Zr2AlO (P63/mmc) by PBEsol => formation energy -1.50 eV per atom
ZnIn4P4S (R3m) by r²SCAN+SOC => volume 24.7 Å³ per atom
Al3GaPAsSb2 (Amm2) by PBEsol (remark: without LO-TO splitting) => highest zone-center phonon 379 cm⁻¹
PbSn5Se6 (C2/m), +2.4% shear strain between [001] and [010] by HSE06 => theoretical band gap 0.00 eV